Calculated properties

NiAl (CsCl structure) Σ3 (112)[1$\bar{1}$0] STGB containing interstitial N, areal solute density 2.49 atoms/nm² | LAK + Landauer transport (remark: the same calculation in r2SCAN missed its lab check on pure metals' clean boundaries) | ΔRA relative to the clean boundary 0.401 fΩ m² | Sharvin-corrected specific resistance 0.707 fΩ m² | average reflection probability R 42.5 % | Landauer–Büttiker conductance per unit area 0.6011 ×10¹⁵ S/m²